Calculated properties

orthorhombic ZrWMo in #74, +1% biaxial strain parallel to (001)
functional: PW91
density of states within about 0.2 eV of the Fermi level: 0.520 states/eV per atom
energy relative to the unstrained cell: 2.898 meV/atom
mean in-plane stress, positive in tension: 2.506 GPa

trigonal SrGeAs2 in #156
functional: PBE+D3(BJ)
calculated band gap: 0.0 eV

MgSnO2 in P4mm, at 4 GPa
functional: PBE+D3(BJ)
change in volume: -12.02 %

boron nitride (BN), 2D sheet, +1.5% in-plane biaxial strain
functional: HSEsol
electron affinity: 0.9 eV